| Formula | Space group | Method | Result | experiment |
|---|---|---|---|---|
| Co3Fe4(PO4)6 | P-1 | r2SCAN+U | convex hull distance ΔE_hull 0.0 meV/atom; mass per unit volume 3.93 g/cm3 | - |
| C49-titanium disilicide | - | DFT-r2SCAN | Tc assuming an effective Coulomb repulsion μ* of 0.10 0.00 K; Tc assuming an effective Coulomb repulsion μ* of 0.16 0.00 K | - |
| SmZnPO | R3̄m | DFT-r2SCAN | Sm RMS displacement per axis at 298 K 0.068 Å; Zn RMS displacement per axis at 298 K 0.092 Å; P RMS displacement per axis at 298 K 0.076 Å; O RMS displacement per axis at 298 K 0.078 Å | - |
| WC-type niobium nitride | P6̄m2 | DFT-r2SCAN | direction-averaged coefficient of linear thermal expansion (CLTE) at 300 K 4.4 ppm/K; mean αL (300–1000 K) 5.5 ppm/K; αL (full QHA, 300 K) 4.5 ppm/K; thermodynamic Gruneisen parameter (300 K) 1.54; isochoric temperature derivative of pressure at 300 K 4.3 MPa/K; ZPE-induced relative change in equilibrium volume 0.55 % of volume | NbN (fcc, Fm-3m): linear thermal expansion coefficient = 10.1 10⁻⁶/K |